DFT results

Formula	Space group	System	Theory	Result
rhombohedral scandium sulfide (Sc4S)	R-3m, No. 166	at 2 GPa	MACE-MPA-0 (machine-learned potential)	lowest optical phonon at the zone centre (negative if imaginary) 75.35 cm⁻¹
tetragonal palladium aluminum selenide (PdAl2Se4)	I-42m, No. 121	-	LDA (VWN)	computed band gap 0.00 eV